First-principles data

LAK with a full core hole on r2SCAN geometries run on amorphous InGaZnO4 (a-InGaZnO4), O atom (neighbours Ga at 1.87 Å (which has 5 O), In at 1.99 Å (5 O), In at 2.17 Å (6 O); 2.56 Å from the defect) at an O vacancy (charge +2; the missing O was bonded to 2 In and 2 Ga; nearest metals In at 2.2 Å, Ga at 2.3 Å, Ga at 2.4 Å, In at 2.7 Å and Ga at 3.3 Å), broadened by 1 eV, energy scale aligned to the experimental peak of ZnO (remark: such values missed their lab check; a learned potential made the glass) finished: O K-edge absorption threshold (taken at a cross-section of 0.25 Mb) = 530.73 eV, intensity-weighted mean energy of the O K-edge absorption (528–548 eV) = 538.53 eV, position of the 1st of 3 absorption peaks at the O K edge = 534.5 eV, position of the 2nd of 3 oxygen K-edge absorption peaks = 537.6 eV, hν at O K-edge XAS peak 3 of 3 = 540.5 eV
r2SCAN with half a core hole run on amorphous In-Ga oxide (In:Ga = 2:1), O atom (neighbours Ga at 2.04 Å (which has 5 O), In at 2.25 Å (6 O), In at 2.28 Å (6 O), In at 2.32 Å (6 O)), defect-free, quenched sample 6, 1 eV broadening, energy scale calibrated to ZnO's measured peak (remark: such values missed their lab check; a learned potential made the glass) finished: O K-edge absorption threshold (taken at a cross-section of 0.25 Mb) = 531.34 eV, intensity-weighted mean energy of the O K-edge absorption (528–548 eV) = 538.17 eV, position of the 1st of 2 absorption peaks at the O K edge = 533.7 eV, position of the 2nd of 2 oxygen K-edge absorption peaks = 538.2 eV
r2SCAN with half a core hole run on amorphous oxide with a metal composition of In:Ga:Zn = 2:1:3, O atom (neighbours Zn at 1.93 Å (which has 4 O), Zn at 1.96 Å (5 O), Zn at 1.99 Å (4 O), Zn at 2.06 Å (4 O)), quenched structure 5, no defects, broadening of 1 eV, energy axis shifted so the ZnO peak matches experiment (remark: such values missed their lab check; a learned potential made the glass) finished: O K-edge absorption threshold (taken at a cross-section of 0.25 Mb) = 532.33 eV, intensity-weighted mean energy of the O K-edge absorption (528–548 eV) = 538.66 eV, position of the 1st of 2 absorption peaks at the O K edge = 536.8 eV, position of the 2nd of 2 oxygen K-edge absorption peaks = 543.9 eV
r2SCAN with a full core hole run on amorphous oxide with a metal composition of In:Ga:Zn = 3:2:1, O atom (neighbours Ga at 1.85 Å (which has 4 O), Zn at 1.86 Å (4 O), In at 2.06 Å (5 O); 2.32 Å from the defect) at an O vacancy (charge +2; the missing O was bonded to 1 In, 2 Ga and 1 Zn; nearest metals In at 2.3 Å, Zn at 2.4 Å, Ga at 2.6 Å, Ga at 2.7 Å and Ga at 3.1 Å), broadened by 1 eV, energy scale aligned to the experimental peak of ZnO (remark: such values missed their lab check; a learned potential made the glass) finished: O K-edge absorption threshold (taken at a cross-section of 0.25 Mb) = 532.24 eV, intensity-weighted mean energy of the O K-edge absorption (528–548 eV) = 538.62 eV, position of the 1st of 2 absorption peaks at the O K edge = 537.1 eV, position of the 2nd of 2 oxygen K-edge absorption peaks = 543.7 eV
r2SCAN with half a core hole run on a-InGaO (In:Ga = 1:5), O atom (neighbours Ga at 1.84 Å (which has 4 O), Ga at 1.90 Å (5 O), Ga at 2.00 Å (5 O)), quenched structure 2, no defects, broadening of 1 eV, energy axis shifted so the ZnO peak matches experiment (remark: such values missed their lab check; a learned potential made the glass) finished: O K-edge absorption threshold (taken at a cross-section of 0.25 Mb) = 533.06 eV, intensity-weighted mean energy of the O K-edge absorption (528–548 eV) = 539.28 eV, position of the 1st of 3 absorption peaks at the O K edge = 535.1 eV, position of the 2nd of 3 oxygen K-edge absorption peaks = 538.0 eV, hν at O K-edge XAS peak 3 of 3 = 541.0 eV